Calculated properties

We ran HSE06 on rhombohedral GeAs2Te4 (No. 166) and found that its calculated largest E_g near the Fermi energy is 0.543 eV and its calculated ε(lowest unoccupied) − ε(highest occupied) is 0.543 eV.
We ran r2SCAN on a (11-20) thin film of MgYPt4Al2 intermetallic (thickness ≈ 9 Å, indices referred to the ordered cell, Li substituted for the outermost Mg) and found that its vacuum work function is 4.3 eV.
We ran r2SCAN on monoclinic Co3AgCu3 intermetallic (No. 8) and found that its electronic density of states near the Fermi level (within about 0.4 eV) is 0.545 states/eV per atom, its spin polarisation near the Fermi level is -55.49 % and its largest local spin magnetic moment μ_spin is 2.008 Bohr magnetons.
We ran r2SCAN on rhombohedral Mg3YRhNi7 intermetallic (No. 160) and found that its electronic density of states near the Fermi level (within about 0.4 eV) is 0.875 states/eV per atom.
When a (100) slab of orthorhombic Al3B2As5 (No. 44) (7.4 Å thick film) is calculated with r2SCAN, the valence band maximum below the vacuum level is 5.4 eV.
We ran r2SCAN on C_i^0 in tetragonal strontium copper nickel antimonide Sr2CuNi3Sb4 (No. 115) (calculated in a cell of 30 atoms) and found that its maximum host-atom displacement Δr_max is 0.338 Å.
When a (11-20) slab of rhombohedral gallium aluminum nitride Ga3AlN4 (No. 160) (7.9 Å thick film) is calculated with r2SCAN, the electron affinity χ is 3.7 eV.
We ran mBJ on tetragonal Na10AsPO8Te2 (No. 115) and found that its conduction-band effective mass is 0.52 m0.
When Sn_Ga in tetragonal YPt6Ga intermetallic (No. 123) (1 of 4 replaced) is calculated with r2SCAN+SOC, the electronic density of states near the Fermi level (within about 0.4 eV) is 0.574 states/eV per atom.
When Ru_Si^0 in tetragonal vanadium ruthenium silicide VRu3Si2 (No. 123) (24-atom cell, μ_i = μ_i(pure element)) is calculated with PBEsol, the formation energy E_f is 2.9 eV.
When a (10-10) slab of hexagonal Sr5Mg intermetallic (No. 189) (6.1 Å thick film) is calculated with TM (remark: doubtful), the electronic density of states near the Fermi level (within about 0.2 eV) is 1.437 states/eV per atom.
When YSc3Al2N6 (Cm) is calculated with r2SCAN+D3(BJ) (remark: doubtful: it includes the strain energy of another functional's geometry), the ΔE_f is -1.8 eV per atom.
When trigonal Sc3Pd2Cu intermetallic (No. 164) is calculated with PBEsol (remark: without LO-TO splitting), the highest phonon wavenumber at q = 0 (without LO–TO splitting) is 243 cm^-1.
When orthorhombic RuCo2Pt2Al5 intermetallic (No. 38) is calculated with PET-OMat-S (machine-learned potential), the VRH shear modulus G is 77.66 GPa, the Hill Young's modulus E_H is 203.9 GPa, the highest Γ-point phonon frequency of the simulation cell is 363.2 cm^-1, the ν_VRH is 0.313, the v_L (polycrystal) is 5.534 km s⁻¹ and the polycrystalline shear wave velocity is 2.888 km s⁻¹.
We ran PET-OMAD-S (machine-learned potential) on In3P2As (C2) and found that its lowest zone-centre optic mode frequency (negative when imaginary) is 59.32 cm^-1.
When tetragonal CrPd6Sn intermetallic (No. 123) is calculated with PBEsol+DMFT, the largest long-lived d-shell local moment in the paramagnetic state is 4.225 Bohr magnetons and the maximum equal-time d-shell moment is 4.333 Bohr magnetons.
When H_i^0 in monoclinic MnCoNi6 intermetallic (No. 12) (32-atom cell, μ_i = μ_i(pure element)) is calculated with r2SCAN, the formation energy E_f is 0.2 eV.
When Vac_Al^0 (site 3 of 3) in orthorhombic Ga3Al3PSb5 (No. 25) (calculated in a cell of 24 atoms) is calculated with r2SCAN, the mean radial displacement of the defect's first coordination shell (positive outward) is -0.234 Å and the maximum host-atom displacement Δr_max is 0.260 Å.
We ran r2SCAN+SOC on Al_Pt (next to 6 Pt and 6 Rh) in monoclinic Rh5Pt7 intermetallic (No. 12) (1 of 21 replaced) and found that its electronic density of states near the Fermi level (within about 0.4 eV) is 1.349 states/eV per atom.
We ran HSE06 on Vac_Te^0 in monoclinic CoTeBr (No. 8) (calculated in a cell of 36 atoms) (remark: doubtful) and found that its M_tot per cell is 4 Bohr magnetons.
We ran HSE06 on Sc_Zr in orthorhombic Hf2ZrRhAu2Al3 (No. 38) (1 of 4 replaced) (remark: doubtful: it includes the strain energy of another functional's geometry) and found that its substitution energy is -0.1 eV.
When a (100) slab of tetragonal Ir4CuGa3 intermetallic (No. 139) (10.6 Å thick film) is calculated with HSE06, the vacuum work function is 5.0 eV.
We ran PBEsol on Vac_Ga^0 (site 2 of 3) in monoclinic indium gallium antimonide InGa3Sb4 (No. 6) (32-atom cell, μ_i = μ_i(pure element)) and found that its formation energy E_f is 2.0 eV.
When Co5Al3 (Cmmm) is calculated with LDA, the electronic density of states near the Fermi level (within about 0.4 eV) is 0.935 states/eV per atom, the spin polarisation near the Fermi level is -40.39 % and the largest local spin magnetic moment μ_spin is 1.569 Bohr magnetons.